Calculations on W2TeO9 (space group Cm) with DFT (r2SCAN) yield an electron band mass of 0.56 m0.